We ran RPBE at r2SCAN's lattice on an interstitial N atom (Nᵢ) in hafnium zirconate (Pc, no. 7) (polar orthorhombic phase, alternating Hf and Zr (001) planes, 0 charge state, 3-fold coordinated O site, C1 symmetry) and found that its bond length r(N–O) in the defect centre is 1.358 Å.
When a pair made of an interstitial N atom and Hf-site Ta (Nᵢ–Ta_Hf) in baddeleyite-type hafnium dioxide (net charge 0, oxygen site of coordination number 3, defect symmetry C1) is calculated with RPBE at r2SCAN's lattice, the bond length r(N–O) in the defect centre is 1.500 Å.
We ran HSE06 at r2SCAN's lattice on a pair made of O-site N and Si-site Mg (N_O–Mg_Si) in quartz (silicon dioxide) (P3₂21, no. 154) (charge state +2, C1 symmetry) and found that its length of the shortest N–O bond at the defect center is 1.300 Å.